First-principles data

Cu2SnSe2S (space group Cmc21) was studied in r²SCAN + spin-orbit coupling (remark: The undoped crystal's own electrons and holes change the coefficient by 10 μV/K or more up to 10¹⁹ per cm³ at 300 K, up to 10²⁰ at 600 K and up to 10²⁰ at 900 K, and the second set's often at heavier doping and lower temperature too. Those values, of which some even have their sign reversed, hang on the gap, and on giving electrons and holes the same relaxation time. r2SCAN usually makes a gap too narrow. HSE06 gives these bands a gap of 0.43 eV), where its undoped Seebeck coefficient (c, 300 K) equals -88 μV/K, its undoped Seebeck coefficient (c, 600 K) equals -74 μV/K and its undoped Seebeck coefficient (c, 900 K) equals -52 μV/K.